LuRhPtAu in Pmmm, no. 47
functional: PBEsol
compression modulus: 184 GPa